Calculated properties

PET-OMATPES, in a cluster expansion on structures that the potential relaxed and DFT didn't run on CoNi2Si6 (Immm), pair: Co Ni (remark: not scaled to DFT) finished: proportion of anti-site defects at 1000 K (MLIP-based CE, DFT-scaled) = 66.7 %, E_ord (MLIP-CE, scaled to DFT) = 4 meV atom⁻¹
PET-MAD, in a cluster expansion on structures that the potential relaxed and DFT didn't run on Ge5Si (Pbam, no. 55), pair: Ge Si (remark: not scaled to DFT) finished: proportion of anti-site defects at 1000 K (MLIP-based CE, DFT-scaled) = 81.3 %, E_ord (MLIP-CE, scaled to DFT) = 2 meV atom⁻¹